Calculated properties

1. monoclinic ZrO2 (space group No. 14), (Ga_Zr + V_O) complex, charge -2, spin 1/2, on the O site with 3 Zr at a mean 2.09 Å, about C1 symmetry, nucleus: O with 4 Zr at 2.14 to 2.28 Å, 2.21 Å from the atom with the most spin: HSE06 Fermi contact hyperfine coupling a_iso of ¹⁷O -0.10 MHz, ¹⁷O dipolar hyperfine coupling T (A∥ = a_iso + 2T) -5.94 MHz, ¹⁷O quadrupole coupling constant -0.30 MHz, EFG asymmetry parameter η 0.76, net spin within the atom's Voronoi cell 0.066 electrons, p-projected spin magnetization within the atom's PAW sphere 0.016 electrons